Computed values

| Formula | System | Functional | Remark | Result |
|---|---|---|---|---|
| Si₀.₅Ge₀.₅(100)-(2×1) with the dangling bond of every dimer atom saturated by one H | surface Si atom (bonded to H, Si and Ge, and to F of the adsorbate; level with the adsorbate-free surface's top heavy atom) beside reacted SF4 (split into F3S (on Ge) and F (on Si)), adsorbed at a surface density of 0.82 × 10¹⁴ per cm² | HSE06 ΔSCF on r2SCAN+rVV10 geometries | its lab check passed, but had no case like this; one random arrangement of the alloy; other products may be lower | Si 2p3/2 core ionization energy (relative to the vacuum level of the surface with no adsorbate, calibrated using one experimental peak) 105.27 eV; ΔBE(Si 2p3/2) vs. the substrate peak 1.27 eV |
| bare zinc-blende ZnS(110) | Si atom (in Cl3Si; bonded to 3 Cl, and to S of the surface) of reacted SiCl4 (split into Cl3Si (on S and Zn) and Cl (on Zn)), adsorbed at a surface density of 0.82 × 10¹⁴ per cm² | r2SCAN ΔSCF on r2SCAN+rVV10 geometries | its lab check passed, but had no case like this; other products may be lower | Si 2p3/2 core ionization energy (relative to the vacuum level of the surface with no adsorbate, calibrated using one experimental peak) 108.07 eV |
| clean W(110) surface | Si atom (bonded to N and H, and to 3 W of the surface) of intact adsorbed SiH3(NiPr2), adsorbed at a surface density of 0.88 × 10¹⁴ per cm² | r2SCAN ΔSCF on r2SCAN+rVV10 geometries | its lab check passed, but had no case like this; partly dissociated, with a bond stretched by over 18%; at best metastable, as a reacted form is lower | Si 2p3/2 BE (vs. E_F, one-point calibration to experiment) 100.36 eV |
| clean (100) surface of TiN | Si atom (in CH3Cl2Si; bonded to C and 2 Cl, and to Ti of the surface) of reacted SiMeCl3 (split into CH3Cl2Si (on Ti) and Cl (on Ti)), adsorbed at a surface density of 0.86 × 10¹⁴ per cm² | RPBE ΔSCF on r2SCAN+rVV10 geometries | its lab check passed, but had no case like this; other products may be lower | Si 2p3/2 BE (vs. E_F, one-point calibration to experiment) 101.13 eV |
| bare 4H-SiC(11-20) | surface Si atom (bonded to 3 C, and to N of the adsorbate; level with the adsorbate-free surface's top heavy atom; one of 3 alike) beside intact adsorbed Hf(NMe2)4, coverage 0.93 per nm² | HSE06 ΔSCF on r2SCAN+rVV10 geometries | its lab check passed, but had no case like this; partly dissociated, with a bond stretched by over 18% | Si 2p3/2 core ionization energy (relative to the vacuum level of the surface with no adsorbate, calibrated using one experimental peak) 105.74 eV; ΔBE(Si 2p3/2) vs. the substrate peak 0.18 eV |
| adsorbate-free Si(111) (2×2) surface with adatoms and rest atoms | surface Si atom (bonded to H and 3 Si; 1.1 Å below the adsorbate-free surface's top heavy atom) beside reacted EtSH (split into C2H5S (on Si) and H (on Si)), adsorbed at a surface density of 0.65 × 10¹⁴ per cm² | HSE06 ΔSCF on r2SCAN+rVV10 geometries | its lab check passed, but had no case like this; the real surface's full reconstruction is left out; other products may be lower | Si 2p3/2 core ionization energy (relative to the vacuum level of the surface with no adsorbate, calibrated using one experimental peak) 104.33 eV; ΔBE(Si 2p3/2) vs. the substrate peak 0.22 eV |
| bare (10-10) face of beta-Si₃N₄ | surface Si atom (bonded to 3 N; 0.2 Å below the adsorbate-free surface's top heavy atom) beside reacted BCl3 (split into BCl2 (on N) and Cl (on Si)), adsorbed at a surface density of 0.76 × 10¹⁴ per cm² | r2SCAN ΔSCF on r2SCAN+rVV10 geometries | its lab check passed, but had no case like this; other products may be lower | Si 2p3/2 core ionization energy (relative to the vacuum level of the surface with no adsorbate, calibrated using one experimental peak) 108.37 eV; ΔBE(Si 2p3/2) vs. the substrate peak 0.98 eV; ΔBE_initial(Si 2p3/2) vs. substrate peak 1.00 eV; core-hole screening contribution to the Si 2p3/2 BE shift relative to the substrate signal -0.02 eV |
| clean (111) surface of Cu₂O | Si atom (in H2ISi; bonded to 2 H and I, and to O of the surface) of reacted SiH2I2 (split into H2ISi (on Cu and O) and I (on Cu)), adsorbed at a surface density of 0.81 × 10¹⁴ per cm² | r2SCAN ΔSCF on r2SCAN+rVV10 geometries | its lab check passed, but had no case like this; another termination may be more stable; the surface is metastable, as it has a lower form; includes a rearrangement of the slab; other products may be lower; less sure, as electrons probably drifted into a level that the hole pulls down | Si 2p3/2 core ionization energy (relative to the vacuum level of the surface with no adsorbate, calibrated using one experimental peak) 107.01 eV |
| clean Cu(111) surface | Si atom (in SiH2; bonded to 2 H, and to 3 Cu of the surface) of the adsorbed product of the step SiH2Cl* → SiH2* + Cl* (earlier: SiH2Cl2 dissociates at its bond to Cl), adsorbed at a surface density of 1.14 × 10¹⁴ per cm² | RPBE ΔSCF on r2SCAN+rVV10 geometries | its lab check passed, but had no case like this; the product may have lower forms | Si 2p3/2 BE (vs. E_F, one-point calibration to experiment) 99.16 eV |
| clean Pt(111) surface | Si atom (in ClH2Si; bonded to 2 H and Cl, and to Pt of the surface) of the adsorbed product of the step SiH2Cl2 → SiH2Cl* + Cl*, adsorbed at a surface density of 0.94 × 10¹⁴ per cm² | RPBE ΔSCF on r2SCAN+rVV10 geometries | its lab check passed, but had no case like this; the program warned about the relaxation's electronic state; the product may have lower forms | Si 2p3/2 BE (vs. E_F, one-point calibration to experiment) 100.17 eV |
| clean Ge(100)-p(2×2) surface with asymmetric dimers | Si atom (bonded to 3 Cl and Si) of intact adsorbed Si2Cl6, adsorbed at a surface density of 0.78 × 10¹⁴ per cm² | HSE06 ΔSCF on r2SCAN+rVV10 geometries | its lab check passed, but had no case like this; at best metastable, as a reacted form is lower | Si 2p3/2 core ionization energy (relative to the vacuum level of the surface with no adsorbate, calibrated using one experimental peak) 106.78 eV |
| bare monoclinic ZrO2(-111) | Si atom (bonded to H and 3 C) of intact adsorbed SiHMe3, coverage 0.75 per nm² | HSE06 ΔSCF on r2SCAN+rVV10 geometries | its lab check passed, but had no case like this; at best metastable, as a reacted form is lower | Si 2p3/2 core ionization energy (relative to the vacuum level of the surface with no adsorbate, calibrated using one experimental peak) 105.96 eV |
| OH-terminated GaN(0001) with H₂O replacing OH on one in four of the top Ga atoms | Si atom (in C3H9Si; bonded to 3 C, and to O of the surface) of reacted SiMe3Cl (split into C3H10OSi (with OH from the slab, with no bond to the surface) and Cl (on Ga)), adsorbed at a surface density of 0.95 × 10¹⁴ per cm² | HSE06 ΔSCF on r2SCAN+rVV10 geometries | its lab check passed, but had no case like this; the slab has an unscreened polarization field; the surface is metastable, as it has a lower form; the slab's own field lowers the top's lines by roughly 0.2 eV against the substrate's; other products may be lower | Si 2p3/2 core ionization energy (relative to the vacuum level of the surface with no adsorbate, calibrated using one experimental peak) 105.85 eV |
| clean Au(111) surface | Si atom (in C3H9Si; bonded to 3 C, and to Au of the surface) of the adsorbed product of the step SiMe3(NMe2) → SiMe3* + NMe2*, adsorbed at a surface density of 0.86 × 10¹⁴ per cm² | PBEsol ΔSCF on r2SCAN+rVV10 geometries | its lab check passed, but had no case like this; the real surface's full reconstruction is left out; the product may have lower forms | Si 2p3/2 BE (vs. E_F, one-point calibration to experiment) 99.45 eV |